three-step thermal ALD of Ru on the Ru(0001) surface with sequential RuF5, NH3 and H2 exposures, doses: 10 Pa for 2 s then 100 Pa for 10 s then 100 Pa for 10 s, with 5 s purges by a mean-field microkinetic model on rev-vdW-DF2 (worse than guessing on published processes) (remark: this model missed its lab check; by-products leave only because the model's crowding weakens their binding; self-limited growth; the outcome rests on a by-product's vapour pressure, which is very unsure) => net Ru deposition per ALD cycle at 100 °C 1.0 atoms/nm²